vacancy-compensated Sr-doped Hf0.25Zr0.75O2 in the antipolar Pbca structure, 6.25% Sr on cation sites, 3.12% V_O on O sites, stress-free, one quasi-random Zr23Hf7Sr2O62 cell
functional: r²SCAN+rVV10
average QTAIM atomic charge of Sr: 1.60 e
average QTAIM atomic charge of Zr: 2.68 e
average QTAIM atomic charge of Hf: 2.72 e
average QTAIM atomic charge of O: -1.35 e